HfZrO4 (space group P21), B on Hf's site, an ordered alloy; DD-RSH-CAM (remark: this method missed its lab check); lower limit of the stable charge states -1 e
zincblende indium antimonide (space group F-43m, No. 216), H_Sb center; r2SCAN+rVV10 with HSE06 band edges (remark: a charge may not be stable; a further charge may be stable; this method missed its lab check); lower limit of the stable charge states 0.00 e
2H-molybdenum disulfide (space group P6_3/mmc, No. 194), Zn_Mo center; HSE (remark: a further charge may be stable; a charge may not be stable); lower limit of the stable charge states -2 e
ordered InAs0.25P0.75 (space group P-43m, No. 215), Mo_i center, an ordered alloy; HSE (remark: a lower state may be missing; this method missed its lab check); lower limit of the stable charge states 0.00 e
ZnInGaO4 (indium gallium zinc oxide) (space group R3m, No. 160), Cr_Zn center; HSE (remark: a further charge may be stable; this method missed its lab check); lower limit of the stable charge states 0.00 e
CaF2 (space group Fm-3m), Sc on Ca's site; r2SCAN with HSE06 band edges (remark: a charge may not be stable; this method missed its lab check); lower limit of the stable charge states -2 e
rhombohedral indium monoselenide, Sn_Se center, on the 3a site with 3 In neighbours at a mean 2.65 Å; DD-RSH-CAM (remark: a further charge may be stable; a charge may not be stable); lower limit of the stable charge states -2 e
α-Al2O3 (space group R-3c), Cr on Al's site; r2SCAN with HSE06 band edges (remark: a further charge may be stable; a charge may not be stable; this method missed its lab check); lower limit of the stable charge states -2 e
BN (boron nitride) (space group F-43m, No. 216), Ta_i center; HSE (remark: a lower state may be missing; a further charge may be stable; this method missed its lab check); lower limit of the stable charge states -1 e
HfO2 (space group Pca21), interstitial Ni; HSE (remark: a lower state may be missing; this method missed its lab check); lower limit of the stable charge states -2 e
beta-silicon carbide, Li_C center; DD-RSH-CAM (remark: a further charge may be stable; a charge may not be stable); lower limit of the stable charge states -1 e
sphalerite zinc selenide, P_Se center; DD-RSH-CAM (remark: a lower state may be missing; a further charge may be stable; this method missed its lab check); lower limit of the stable charge states -1 e
GaAl7N8 (space group Cm), Fe on Ga's site, an ordered alloy; r2SCAN with HSE06 band edges (remark: this method missed its lab check); lower limit of the stable charge states -1 e
cubic Y2O3 (space group Ia-3), Cl on O's site; HSE (remark: a lower state may be missing; the carriers may be the host's own; a charge may not be stable; a further charge may be stable; this method missed its lab check); lower limit of the stable charge states -1 e
diamond cubic Si (space group Fd-3m), vanadium (V, which isn't a vacancy) on Si's site; DD-RSH-CAM (remark: this method missed its lab check); lower limit of the stable charge states -1 e
ordered GeSe0.75S0.25 (space group P-1, No. 2), C_Ge center, an ordered alloy, on the 2i site with 3 Se neighbours at a mean 2.55 Å; r2SCAN+rVV10 with HSE06 band edges; lower limit of the stable charge states 0.00 e
B4C (space group Cm), interstitial As; r2SCAN with HSE06 band edges (remark: a lower state may be missing; a further charge may be stable); lower limit of the stable charge states -3 e
alpha-silicon nitride, vanadium on the silicon site, on the 6c site with 4 N neighbours at a mean 1.74 Å; r2SCAN with HSE06 band edges (remark: the carriers may be the host's own; a charge may not be stable; this method missed its lab check); lower limit of the stable charge states -2 e
ZB gallium arsenide, Ru_i center; HSE (remark: a lower state may be missing; this method missed its lab check); lower limit of the stable charge states 0.00 e
cubic aluminum phosphide, Cr_i center; HSE (remark: a lower state may be missing; a further charge may be stable; this method missed its lab check); lower limit of the stable charge states 0.00 e
ZB indium arsenide, Re_In center; HSE (remark: this method missed its lab check); lower limit of the stable charge states 0.00 e
ordered Sc0.125Al0.875N (space group Cm, No. 8), Co_Al center, an ordered alloy, on the 2a site with 4 N neighbours at a mean 1.91 Å; r2SCAN with HSE06 band edges (remark: this method missed its lab check); lower limit of the stable charge states -2 e
wurtzite beryllium oxide (space group P6_3mc, No. 186), Ni_i center; r2SCAN with HSE06 band edges (remark: a lower state may be missing; a further charge may be stable); lower limit of the stable charge states -2 e
Al7BN8 (space group Cm, No. 8), Zr_B center, an ordered alloy; r2SCAN with HSE06 band edges (remark: a charge may not be stable; the carriers may be the host's own; this method missed its lab check); lower limit of the stable charge states -1 e